First-principles data

DFT-r2SCAN gives a neutral platinum vacancy (V_Pt) (next to 1 Pt and 4 Sb) in monoclinic Pt2BaSb2 [C2/m, #12] (supercell of 40 atoms) an electronic DOS in a window of about ±0.4 eV centered on the Fermi energy of 0.470 states/eV per atom.
DFT-r2SCAN gives neutral interstitial silicon (Si_i) in orthorhombic BaSi6 [Cmcm, #63] (supercell of 28 atoms) an electronic DOS in a window of about ±0.4 eV centered on the Fermi energy of 0.320 states/eV per atom.
DFT-PBEsol predicts that a (100)-oriented tetragonal ordered Hf0.2Ti0.8C surface [I4/m, #87] (film thickness 10.3 Å) has an electronic DOS in a window of about ±0.2 eV centered on the Fermi energy of 0.185 states/eV per atom.
DFT-r2SCAN gives an aluminum substitutional on silicon (Al_Si) (next to 6 Ni and 2 Si) in orthorhombic ordered NiGe0.25Si0.75 [Cmc2_1, #36] (8.33% Al doping) an electronic DOS in a window of about ±0.4 eV centered on the Fermi energy of 0.263 states/eV per atom.